At the r2SCAN+rVV10 level, a random solid solution of Cd0.743Zn0.257Te (F-43m, #216) shows a mean nearest-neighbour Cd–Te distance of 2.82 Å and a mean nearest-neighbour Zn–Te distance of 2.66 Å.
According to DFT (r2SCAN), the (11-1) facet of Cr5Se8 (C2/m, #12) (terminated by Se over Se, Cr, Cr and 2 Se) has a Se surface-atom displacement along the outward normal, referenced to the slab center of 0.05 Å.
According to r2SCAN+rVV10, v_Te^{0} in Ga2TeSe2 (I41md, #109) (tellurium chemical potential at its upper limit) has a defect formation energy without geometry optimisation of 2.81 eV and a change in total magnetic moment of 0.0 Bohr magnetons.
According to r2SCAN+rVV10 with HSE06 band edges, N_Se in Ag2CdSiSe4 (I-42m, #121) (optimal growth conditions for forming the defect) (remark: further charges may be stable) has a formation energy (E_F = E_g/2) of 2.84 eV.
At the DFT (r2SCAN) level, a dilute Mg solute in Cr3PdN (P-4m2) (remark: it replaces Cr; with a chemical potential of 0.0 eV for the replaced atom) shows a solution energy relative to the elemental solute of -0.31 eV.
At the r2SCAN+rVV10 level, the (100) surface of C8H9CoNO6 (P-1) (ending in H (out of CH) over O, H, H, O, H, HN, O, CoH, C (out of CH) and HO) shows a sphere-integrated magnetic moment of the topmost cobalt atoms of 2.54 Bohr magnetons.
According to r2SCAN+rVV10 with HSE06 band edges, v_S in ordered BaSe0.8S0.2 (Immm, #71) (remark: further charges may be stable) has a no. of unpaired electrons for defect charge +2 of 0.00, a no. of unpaired electrons for defect charge +1 of 1 and a no. of unpaired electrons for defect charge 0 of 0.00.
According to hybrid DFT (HSE06), the (101) surface of Hf2N2S (Immm) (ending in Hf over N, from the bulk band edges) has an EA of 1.23 eV.
According to r2SCAN with HSE06 band edges, Si_Al in ordered Ga0.25Al0.75N (Pm, #6) (Wyckoff site 1b, x = 1.0, y = 0.5, z = 0.5, growth conditions minimizing the defect formation energy) has a charge-state +1 formation energy (E_F at the VB maximum) of -2.70 eV and a charge-state 0 formation energy (E_F at the VB maximum) of 2.18 eV.
At the r2SCAN with HSE06 band edges level, interstitial Cu in CaCuSb (P63/mmc) shows a (+/0) defect level above the top of the valence band of 0.28 eV and a (+/0) defect level below the bottom of the conduction band of 0.01 eV.
According to DFT (r2SCAN), the (101) facet of Co4Ga (I4/m, #87) (terminated by Co over Ga) has an E_vac − E_F of 4.21 eV.
At the DFT (r2SCAN) level, B2 strontium sulfide shows a calculated minimum direct energy gap of 2.40 eV. In the lab, SrS (NaCl structure, Fm-3m) shows a smallest direct gap of 4.83 eV (2 K, at X).